Computed values

Ti2Rh [I4/mmm], +3% uniaxial strain along [001], other dimensions held by SevenNet-l3i5 (machine-learned potential) => strain energy 6.595 meV per atom, σ_uniaxial (tensile > 0) 4.410 GPa
Be2BO3H [R-3c], +3% biaxial strain in the (0001) plane by DFT (r2SCAN) (remark: doubtful: two programs disagree under PBEsol) => strain energy 20.67 meV per atom